Computed values

| compound | case | functional | remark | reaction energy before product desorption, relative to the separated reactants [eV] | net reaction energy with reactants and products at infinite separation [eV] |
|---|---|---|---|---|---|
| amorphous Al2O3 with 7.2 OH per nm² | reaction O-H* + MoCl5 → O-MoCl4* + HCl at a full inhibitor layer of benzoic acid (bound by PhCOOH + OH* → C7H5O2* + H2O; 4.5 per nm²), less one molecule per cell,, 1.11 nm² cell | r2SCAN+rVV10 | not checked against measurements; one patch of a glass that a learned potential made; other bonds change too; the slab has a lower form | -1.04 | -0.94 |